Compound, Symmetry, Case, Functional, Remark, Result, observed
ScGaO3, P63cm, -, Boltzmann equation in r²SCAN, -, "Wigner coherence term as a fraction of the total lattice thermal conductivity at 300 K (r2SCAN, Boltzmann transport) 6.24 %; κ_L,max/κ_L,min at 300 K (r2SCAN, BTE) 1.04; lattice contribution to the thermal conductivity along the least conducting axis at 300 K, calculated by solving the BTE with the r²SCAN functional 12.85 W/m-K; average phonon broadening relative to mode frequency at 300 K from the BTE with the r2SCAN functional 1.74 %; r2SCAN direction-averaged lattice thermal conductivity κ_L at 300 K 13.0 W/m-K", -
KCdAs, No. 129, -, r2SCAN, -, V/N 27.6 A^3/atom, -
2H-LiNbS2, P63/mmc, (0001) surface, r2SCAN, -, surface energy γ 0.67 J m⁻², -
AgInS₂, No. 115, -, phonons at Γ and the response to a field (r²SCAN), -, static dielectric constant ε_s (AMSET input) 9.8; effective polar phonon energy 34 meV, -
BaSnSi₃O₉, No. 188, (112̄0) surface, r2SCAN, -, surface energy γ 1.58 J m⁻², -
AgAlCr₄Se₈, No. 216, -, r2SCAN, -, ΔE_f -0.82 eV/atom, -
Y2NiP2, P63/mmc, -, isotropic Eliashberg theory in r²SCAN, -, "T_c (iso. Eliashberg, r2SCAN, incl. any SOC correction) 0.0 K", -
A15 Nb₃Ga, -, (310) surface, r2SCAN, -, E_vac − E_F 4.02 eV, -
CuSn₂Sb₃, No. 156, -, "r²SCAN+rVV10, for the best-conducting or the mean polarisation", -, lowest plasmon energy ħω_p (highest-conductivity or averaged polarization) 14.49 eV, -
Ba2LaCu2TaO8, P4/mmm, -, r2SCAN, -, K_0 140 GPa, -
Ca₂YSe₃, No. 164, -, PBEsol, -, V/N 24.2 A^3/atom, -
CdSnI₄, No. 10, -, HSE06+D3, -, theoretical minimum direct band gap 2.74 eV; theoretical band gap with SOC 2.15 eV; density ρ 5.61 g/cm³; energy above the lowest-energy combination of other phases 15 meV per atom, -
corundum-type In2O3, R-3c, -, r²SCAN+rVV10, -, density ρ 7.29 g/cm³; energy above the lowest-energy combination of other phases 16 meV per atom; atomization energy per atom 4.66 eV/atom, "density = 7.3115 g/cm³ (α, corundum); In2O3 (Ia-3): cohesive energy = 4.46 eV per atom (heats of formation)"
MoAlSi, No. 107, -, "r²SCAN+rVV10, for the best-conducting or the mean polarisation", -, "interband onset energy (interband ε₂ = 1, best-conducting or average polarisation) 0.42 eV", -
Cu₂HgSiTe₂Se₂, No. 5, temperature: 500, r²SCAN+rVV10, -, "maximum directional lattice thermal conductivity at 500 K from the Boltzmann transport equation with r2SCAN 0.97 W/m-K; direction-averaged phonon thermal conductivity of the isotopically pure crystal at 500 K from the Boltzmann transport equation with r2SCAN 0.88 W/m-K; four-phonon contribution to the total scattering rate of heat-carrying phonons at 500 K (BTE, r2SCAN) 31.6 %; phonon mean free path at which the normalized cumulative κ_L reaches 0.5 (BTE with r2SCAN, T = 500 K) 28.1 nm; κ_ph,a (500 K, r2SCAN BTE) 0.80 W/m-K; κ_ph(500 K) parallel to b from the Peierls–Boltzmann equation at the r²SCAN level 0.97 W/m-K", -
HfFeAl₅, No. 123, -, r2SCAN, -, ΔE_f -0.34 eV/atom, -
MgFeC₂, No. 38, -, PBEsol, the magnetic order is undecided, highest magnetic moment on any atom 0.85 μB; saturation magnetisation μ_0M_s 0.00 T; magnitude of the spin polarisation P at the Fermi energy 0.00 %; E(lowest non-FM order) − E(FM) -4 meV per magnetic atom, -
γ-Ca₂SiO₄, -, -, r2SCAN, -, "κ_ph,a (300 K, r2SCAN BTE) 5.28 W/m-K; κ_ph(300 K) parallel to b from the Peierls–Boltzmann equation at the r²SCAN level 8.13 W/m-K; κ_L along c at 300 K (r2SCAN-BTE) 8.92 W/m-K; phonon mean free path at which the normalized cumulative κ_L reaches 0.5 (BTE with r2SCAN, T = 300 K) 30.3 nm; direction-averaged phonon thermal conductivity of the isotopically pure crystal at 300 K from the Boltzmann transport equation with r2SCAN 7.56 W/m-K; four-phonon contribution to the total scattering rate of heat-carrying phonons at 300 K (BTE, r2SCAN) 4.2 %", -
Ba4CaMn2MoO12, R3m, -, r²SCAN+U, -, density ρ 5.70 g/cm³; energy above the lowest-energy combination of other phases 11 meV per atom, -
Bi₂GeO₅, No. 62, -, r²SCAN+rVV10, -, G 40 GPa; modulus of elasticity 103 GPa, -
MgCd4O5, P3m1, -, r2SCAN, -, high-frequency dielectric constant ε_∞ (r2SCAN) 6.17, -
AgRhTe4, P21/c, -, "r²SCAN, with independent particles", -, 193 nm k value of the film 1.97; index of refraction of the film at 193 nm 1.56, -
Sc2ZrCd, P4/mmm, -, r2SCAN, -, energy width of the hyperbolic regime 0.00 eV; chroma C* 3; lightness L* 77; CIELAB a* 1; CIELAB yellow-blue coordinate b* 3; minimum plasma frequency over polarization directions 2.12 eV, -
FeCo₂, No. 139, -, r2SCAN, -, V/N 11.2 A^3/atom, -
β-HgB₄O₇, -, -, HSE06, -, theoretical electronic band gap 3.57 eV, -
ScTiO, No. 129, -, r2SCAN, -, ΔE_f -2.12 eV/atom, -
InAlS₃, No. 169, -, HSE06, -, "κ_ph(300 K) along a from HSE06 Boltzmann transport calculations 3.50 W/m-K; phononic thermal conductivity κ_ph parallel to the crystallographic b axis at 300 K from the BTE at the HSE06 level 3.50 W/m-K; lattice thermal conductivity along the c axis at 300 K (BTE, HSE06) 4.50 W/m-K; Λ_50 at 300 K (phonon BTE, HSE06) 158.1 nm; Tr(κ_L)/3 of the isotope-pure crystal at 300 K from the phonon Boltzmann equation with HSE06 3.85 W/m-K; fraction of the scattering of heat-carrying phonons arising from four-phonon (4ph) processes in an HSE06 Boltzmann transport calculation at 300 K 8.3 %", -
cubic perovskite BaSnO₃, -, -, DD-RSH-CAM with spin-orbit coupling, -, "theoretical DD-RSH-CAM direct–fundamental gap difference E_g,dir − E_g 0.33 eV", -
V3Te, Pm-3n, -, r2SCAN, -, V/N 14.8 A^3/atom, -
Nb3C2, C2/m, -, r²SCAN+rVV10, -, K_0 237 GPa, -
Cu₂ZnSnTe₃Se, No. 1, -, HSE06, -, theoretical minimum direct band gap 0.82 eV; density ρ 5.82 g/cm³; energy above the lowest-energy combination of other phases 19 meV per atom, -
ZrRhCu, Cmcm, (001) surface, PBEsol, -, surface energy γ 2.02 J m⁻², -